Calculated properties

With r2SCAN+D3(BJ), we obtain for Zr3TiTe8 in R-3m a lattice parameter a of 7.867 Å, a unit cell dimension c of 20.83 Å, a ρ of 5.991 g/cm³, a nearest-neighbor distance averaged over all atoms of 2.842 Å and an average layer spacing d_avg of 6.942 Å.
With DFT (r2SCAN), we obtain for an ultrathin sheet of AlNaP2Se6 a lattice parameter a of 6.455 Å and a thickness excluding van der Waals radii of 3.431 Å.